First-principles data

Calculations on Er2RhPd [P4/mmm, #123] with r2SCAN (remark: 4f moments left out) yield a net magnetization of 0.00 μB per atom.

Calculations on EuS2 [I4/mcm, #140] with r²SCAN+U, with Eu²⁺ and U = 5 eV yield an energy position of the first unoccupied 4f state from r²SCAN+U of 9.1 eV and a r2SCAN+U energy of the highest occupied 4f state of -1.2 eV.